DFT results

| Compound | System | Method | Remark | Result |
|---|---|---|---|---|
| gas-phase reaction Zn(acac)2(C2H4) → Zn(acac)2 + C2H4 | acac: acetylacetonato | ωB97M(2)//PBE0-D3(BJ) | not checked against measurements; a ligand is only loosely held | BDE at 298 K 11.5 kJ mol⁻¹ |
| gas-phase reaction P(vinyl)Cl2 → PCl2 + vinyl | - | ωB97M(2)//PBE0-D3(BJ) | not checked against measurements | BDE at 298 K 335.9 kJ mol⁻¹ |
| gas-phase reaction Zr(NMe2)4(py) → Zr(NMe2)4 + pyridine | py: pyridine | PBE0-D3(BJ) | not checked against measurements | BDE at 298 K 56.2 kJ mol⁻¹; ΔS of reaction at T = 298 K and p = 1 bar 180 J/(mol K) |
| gas-phase reaction InF3(SMe2) → InF3 + Me2S | - | ωB97M(2)//PBE0-D3(BJ) | this method missed its lab check | BDE at 298 K 125.1 kJ mol⁻¹ |
| gas-phase reaction Bi(OH)2 → Bi(OH) + OH | - | ωB97M-V//PBE0-D3(BJ) | not checked against measurements | BDE at 298 K 259.8 kJ mol⁻¹; G(products) − G(reactants) at 298 K and 1 bar 222 kJ mol⁻¹; G(products) − G(reactants) at 500 K and 1 bar 195 kJ mol⁻¹; G(products) − G(reactants) at 700 K and 1 bar 169 kJ mol⁻¹ |
| gas-phase reaction NbF4I → NbF4 + I | - | ωB97M(2)//PBE0-D3(BJ) | not checked against measurements | BDE at 298 K 209.4 kJ mol⁻¹ |
| gas-phase reaction Mg(CF3)2 → Mg(CF3) + CF3 | - | PBE0-D3(BJ) | not checked against measurements | BDE at 298 K 242.8 kJ mol⁻¹; ΔS of reaction at T = 298 K and p = 1 bar 161 J/(mol K) |
| gas-phase reaction LaBr3 → LaBr2 + Br | - | PBE0-D3(BJ) | not checked against measurements | BDE at 298 K 449.8 kJ mol⁻¹; ΔS of reaction at T = 298 K and p = 1 bar 132 J/(mol K) |
| the gas-phase reaction GaMe2(OSiMe3) → GaMe2 + OSiMe3 | - | PBE0-D3(BJ) | not checked against measurements | BDE at 298 K 453.7 kJ mol⁻¹; ΔS of reaction at T = 298 K and p = 1 bar 169 J/(mol K) |
| the gas-phase reaction Al(NMe2)2(OH) → Al(NMe2)(OH) + NMe2 | - | ωB97M-V//PBE0-D3(BJ) | not checked against measurements | BDE at 298 K 386.5 kJ mol⁻¹; G(products) − G(reactants) at 298 K and 1 bar 331 kJ mol⁻¹; G(products) − G(reactants) at 500 K and 1 bar 292 kJ mol⁻¹; G(products) − G(reactants) at 700 K and 1 bar 254 kJ mol⁻¹ |
| the gas-phase reaction PMe2(iBu) → PMe2 + iBu | - | r2SCAN-D4//PBE0-D3(BJ) | - | BDE at 298 K 269.8 kJ mol⁻¹ |
| gas-phase reaction MoCl3 → MoCl2 + Cl | - | PBE0-D3(BJ) | - | BDE at 298 K 385.0 kJ mol⁻¹; ΔS of reaction at T = 298 K and p = 1 bar 135 J/(mol K) |
| the gas-phase reaction Si(OMe)3(iPr-amd) → Si(OMe)3 + iPr-amd | iPr-amd: N,N'-diisopropylacetamidinato | CCSD(T)//PBE0-D3(BJ) | not checked against measurements | BDE at 298 K 428.2 kJ mol⁻¹ |
| gas-phase reaction SnF4(NCMe) → SnF4 + MeCN | NCMe: acetonitrile | r2SCAN-D4//PBE0-D3(BJ) | not checked against measurements | BDE at 298 K 75.7 kJ mol⁻¹ |
| the gas-phase reaction MgCp(NHtBu) → MgCp + NHtBu | - | ωB97M(2)//PBE0-D3(BJ) | not checked against measurements | BDE at 298 K 316.6 kJ mol⁻¹ |
| the gas-phase reaction InMe2(acac) → InMe(acac) + Me | acac: acetylacetonato | CCSD(T)//PBE0-D3(BJ) | not checked against measurements | BDE at 298 K 276.5 kJ mol⁻¹ |
| gas-phase reaction Ni(CO)3 → Ni(CO)2 + CO | - | CCSD(T)//PBE0-D3(BJ) | - | BDE at 298 K 140.4 kJ mol⁻¹ |
| the gas-phase reaction Si(NMe2)3(NEt2) → Si(NMe2)3 + NEt2 | - | CCSD(T)//PBE0-D3(BJ) | not checked against measurements | BDE at 298 K 414.2 kJ mol⁻¹ |
| gas-phase reaction Mg(OH)2 → Mg(OH) + OH | - | ωB97M-V//PBE0-D3(BJ) | not checked against measurements | BDE at 298 K 455.7 kJ mol⁻¹; G(products) − G(reactants) at 298 K and 1 bar 416 kJ mol⁻¹; G(products) − G(reactants) at 500 K and 1 bar 389 kJ mol⁻¹; G(products) − G(reactants) at 700 K and 1 bar 362 kJ mol⁻¹ |
| gas-phase reaction GeMe3Cl → GeMe3 + Cl | - | r2SCAN-D4//PBE0-D3(BJ) | - | BDE at 298 K 432.1 kJ mol⁻¹ |
| the gas-phase reaction SnMe2(NMe2)2 → SnMe(NMe2)2 + Me | - | r2SCAN-D4//PBE0-D3(BJ) | - | BDE at 298 K 229.0 kJ mol⁻¹ |
| gas-phase reaction GeI2 → GeI + I | - | ωB97M(2)//PBE0-D3(BJ) | spin-orbit coupling is treated only roughly | BDE at 298 K 255.9 kJ mol⁻¹ |
| gas-phase reaction BBr3(OH2) → BBr3 + H2O | - | r2SCAN-D4//PBE0-D3(BJ) | this method missed its lab check | BDE at 298 K 27.5 kJ mol⁻¹ |
| gas-phase reaction Mn(triaz)2 → Mn(triaz) + triaz | triaz: 1,3-diisopropyltriazenido | r2SCAN-D4//PBE0-D3(BJ) | not checked against measurements | BDE at 298 K 357.6 kJ mol⁻¹ |
| gas-phase reaction Cu(NMe2) → Cu + NMe2 | - | ωB97M-V//PBE0-D3(BJ) in PySCF | not checked against measurements | BDE at 298 K 175.3 kJ mol⁻¹ |
| gas-phase reaction MoF5I → MoF5 + I | - | PBE0-D3(BJ) | - | BDE at 298 K 61.9 kJ mol⁻¹; ΔS of reaction at T = 298 K and p = 1 bar 149 J/(mol K) |
| gas-phase reaction Ag(guan) → Ag + guan | guan: N,N'-diisopropyl-2-dimethylamidoguanidinato | r2SCAN-D4//PBE0-D3(BJ) | not checked against measurements | BDE at 298 K 176.6 kJ mol⁻¹ |
| gas-phase reaction Ta(NH2)5 → Ta(NH2)4 + NH2 | - | ωB97M-V//PBE0-D3(BJ) | not checked against measurements | BDE at 298 K 342.9 kJ mol⁻¹; G(products) − G(reactants) at 298 K and 1 bar 294 kJ mol⁻¹; G(products) − G(reactants) at 500 K and 1 bar 262 kJ mol⁻¹; G(products) − G(reactants) at 700 K and 1 bar 230 kJ mol⁻¹ |
| the gas-phase reaction ZrH → Zr + H | - | ωB97M-V//PBE0-D3(BJ) | not checked against measurements; spin-orbit coupling is treated only roughly; a ground state's spin is unsure | BDE at 298 K 247.8 kJ mol⁻¹; G(products) − G(reactants) at 298 K and 1 bar 224 kJ mol⁻¹; G(products) − G(reactants) at 500 K and 1 bar 207 kJ mol⁻¹; G(products) − G(reactants) at 700 K and 1 bar 189 kJ mol⁻¹ |
| gas-phase reaction Ir(CO)3 → Ir(CO)2 + CO | - | ωB97M-V//PBE0-D3(BJ) | not checked against measurements; spin-orbit coupling is treated only roughly | BDE at 298 K 114.8 kJ mol⁻¹; G(products) − G(reactants) at 298 K and 1 bar 76 kJ mol⁻¹; G(products) − G(reactants) at 500 K and 1 bar 49 kJ mol⁻¹; G(products) − G(reactants) at 700 K and 1 bar 23 kJ mol⁻¹ |
| the gas-phase reaction ZnHEt → ZnEt + H | - | ωB97M-V//PBE0-D3(BJ) | - | BDE at 298 K 328.7 kJ mol⁻¹; G(products) − G(reactants) at 298 K and 1 bar 294 kJ mol⁻¹; G(products) − G(reactants) at 500 K and 1 bar 270 kJ mol⁻¹; G(products) − G(reactants) at 700 K and 1 bar 245 kJ mol⁻¹ |
| gas-phase reaction YPhCl2 → YCl2 + Ph | - | ωB97M-V//PBE0-D3(BJ) | not checked against measurements | BDE at 298 K 341.1 kJ mol⁻¹; G(products) − G(reactants) at 298 K and 1 bar 292 kJ mol⁻¹; G(products) − G(reactants) at 500 K and 1 bar 257 kJ mol⁻¹; G(products) − G(reactants) at 700 K and 1 bar 221 kJ mol⁻¹ |